Computed values

[dielectric-dependent PBE0] Be0.9Ge0.1O1.1/4H-SiC stack (remark: a learned potential made the glass): theoretical insulator gap = 7.397 eV
[r2SCAN+rVV10 with HSE06 band edges] face-centered cubic Al(111) contact on cubic BAs(110) (remark: this method failed a lab check: a barrier's change between two metals on one substrate): electron barrier = 1.32 eV, hole barrier = 0.43 eV
[a dielectric-dependent hybrid with spin–orbit coupling] Sr0.5Pb0.5ZrO3/SrHfO3 heterojunction (substrate: PbZr0.5Hf0.5O3(001)): hole barrier from the first layer into the second = 1.257 eV, theoretical first layer's gap = 4.314 eV, theoretical second layer's gap = 6.403 eV
[DFT-r2SCAN] Au(Na) solid solution: slope of the stacking-fault energy = -0.760 mJ/m² per at.%, stacking-fault energy of the pure metal = 32.428 mJ/m², volume added per dissolved atom = 1.019 Å³
[r2SCAN+rVV10] hexagonal Ta4AlC3(0001)/tetragonal CuInSe2(110) stack (remark: this method failed a lab check: work of separation): work of separation = 2.56 J/m²
[r2SCAN+rVV10 with HSE06 band edges] pyrochlore Bi2Ru2O7(100) contact on cubic SrTe(100) (remark: this method failed a lab check: a barrier's change between two metals on one substrate): electron barrier = 1.79 eV, hole barrier = 0.41 eV
[r2SCAN+rVV10] Pm-3m ZrIr3(100) on I4/mcm Mo2B(001): work of separation = 6.83 J/m², shortest distance across = 2.57 Å, contact potential = 0.18 eV
[r2SCAN+rVV10 with HSE06 band edges] tetragonal WSi2(110) contact on tetragonal K2HgO2(001) (remark: this method failed a lab check: a barrier's change between two metals on one substrate): electron barrier = 2.32 eV, hole barrier = 0.96 eV
[r2SCAN+rVV10] B3 AlSb(110)/chalcopyrite CuInTe2(110) stack, coincidence cell 2: work of separation = 0.63 J/m², shortest distance across = 2.32 Å, interface dipole = 0.04 eV
[r2SCAN+rVV10] tetragonal ZnSiAs2(110)/cubic ZnSe(110) stack: work of separation = 1.32 J/m², shortest distance across = 2.39 Å, interface dipole = 0.13 eV
[a dielectric-dependent hybrid with spin–orbit coupling] AgTaO3/Ba0.5Sr0.5TiO3 on GdScO3(001): hole barrier from the first layer into the second = 0.267 eV, theoretical first layer's gap = 3.280 eV, theoretical second layer's gap = 3.273 eV
[r2SCAN with HSE06 band edges] TiC on a SiGe(001) substrate (remark: this method failed its lab check): electron barrier = 0.56 eV, hole barrier = 0.47 eV
[r2SCAN+rVV10] orthorhombic BaI2(001)/cubic CdTe(111)B stack: work of separation = 0.45 J/m², shortest distance across = 2.83 Å, interface dipole = -1.62 eV
[r2SCAN+rVV10] hexagonal La(0001)/cubic LiCl(100) stack (remark: this method failed a lab check: work of separation): work of separation = 0.30 J/m²
[r2SCAN with HSE06 band edges] V3Si on a Si(001) substrate, with Y segregated at the interface (remark: this method failed its lab check): electron barrier = 0.32 eV, hole barrier = 0.80 eV
[r2SCAN+rVV10] cubic LaH2(111)/cubic YSe(100) stack: work of separation = 0.98 J/m², shortest distance across = 2.13 Å, contact potential = -0.14 eV
[r2SCAN+rVV10] P41212 Ti5Si4(001) on I4/mmm Rb2HgO2(001) (remark: this method failed a lab check: work of separation): work of separation = 2.25 J/m²
[r2SCAN+rVV10] vertical MoTeS/Mo0.25W0.75Se2 heterostructure of monolayers: binding energy = 17.59 meV/Å², spacing = 3.429 Å, interface dipole = 0.088 eV
[r2SCAN+rVV10 with HSE06 band edges] Fm-3m ScB12(110) on P-4m2 InGaAs2(100) [zincblende (110)] (remark: this method failed a lab check: a barrier's change between two metals on one substrate): electron barrier = -0.14 eV, hole barrier = 0.70 eV
[r2SCAN with HSE06 band edges] Ca5Si3 on a Si(001) substrate, with F segregated at the interface (remark: this method failed its lab check): electron barrier = 0.92 eV, hole barrier = 0.20 eV
[r2SCAN+rVV10 with HSE06 band edges] Fm-3m NbN(100) on F-43m HoNiSb(100) (remark: this method failed a lab check: a barrier's change between two metals on one substrate; 4f levels left out): electron barrier = 0.07 eV, hole barrier = 0.35 eV
[r2SCAN+rVV10] Pnma YAlO3(001) on Fm-3m Ir(110) (remark: this method missed its lab check): static permittivity of the film along the normal = 17.3
[r2SCAN+rVV10] body-centered tetragonal Pa(112)/monoclinic NbSb2(10-1) stack: work of separation = 2.14 J/m², shortest distance across = 2.71 Å, contact potential = -1.35 eV
[r2SCAN+rVV10 with HSE06 band edges] TiS3 monolayer contacted by RuAl(110) (remark: the sheet didn't stay whole; this method failed a lab check: a barrier's change between two contacts, against spectra): electron barrier = 0.034 eV, hole barrier = 1.081 eV
[r2SCAN with HSE06 band edges] TaIr on a BP(110) substrate (remark: this method failed its lab check): electron barrier = 1.21 eV, hole barrier = 0.73 eV
[r2SCAN+rVV10 with HSE06 band edges] tetragonal BaTe3(001)/tetragonal PbTiO3(100) interface: valence offset (film less substrate) = -0.51 eV, conduction offset (film less substrate) = -1.99 eV
[DFT-r2SCAN] Nb3Ni/HfSiO4 (remark: a learned potential made the glass): work function of the parted electrode = 3.812 eV, unrelaxed work of separation = 1.914 J/m²
[r2SCAN with HSE06 band edges] TaPt2 on a SiGe(110) substrate (remark: this method failed its lab check): electron barrier = 0.71 eV, hole barrier = 0.32 eV
[DFT-r2SCAN] Ga_Si substitutional defect at the Si(001)/C49-TiSi2(010) interface, 0.84×10¹⁴ per cm² (remark: a nearly equal site gives another shift; the contact is strongly strained; an idealized interface; this method failed its lab check): segregation energy (from the interior of Si) = -0.90 eV, segregation energy (from the interior of C49-TiSi2) = -0.33 eV
[r2SCAN+rVV10 with HSE06 band edges] hexagonal Hf5Si3(0001) contact on cubic SrF2(111) (remark: this method failed a lab check: a barrier's change between two metals on one substrate): electron barrier = 2.02 eV, hole barrier = 7.05 eV
[r2SCAN+rVV10] orthorhombic Cu2SnTe3(010)/tetragonal PrSF(001) stack (remark: this method failed a lab check: work of separation): work of separation = 0.26 J/m²
[r2SCAN with HSE06 band edges] TaAl3 on a ZnS(110) substrate (remark: this method failed its lab check): electron barrier = 1.08 eV, hole barrier = 2.28 eV